First-principles data

Co3Ni2Pd2 (space group C2/m) by r2SCAN meta-GGA => mean Bader basin volume V_Bader of Co 10.8 Å³, mean Bader basin volume V_Bader of Ni 11.1 Å³, mean Bader basin volume V_Bader of Pd 15.4 Å³
CrIn3Na3O8 (space group R-3m, #166) by r2SCAN+U => mean Bader basin volume V_Bader of Na 8.1 Å³, mean Bader basin volume V_Bader of In 12.1 Å³, mean Bader basin volume V_Bader of Cr 6.9 Å³, mean Bader basin volume V_Bader of O 15.1 Å³
AlAgLi2 (space group F-43m, #216) by r2SCAN meta-GGA => mean Bader basin volume V_Bader of Li 3.6 Å³, mean Bader basin volume V_Bader of Ag 33.8 Å³, mean Bader basin volume V_Bader of Al 20.7 Å³
Cu3BiCs2F12 (space group R-3m, #166) by r2SCAN+U => mean Bader basin volume V_Bader of Cs 37.9 Å³, mean Bader basin volume V_Bader of Bi 14.9 Å³, mean Bader basin volume V_Bader of Cu 8.9 Å³, mean Bader basin volume V_Bader of F 15.4 Å³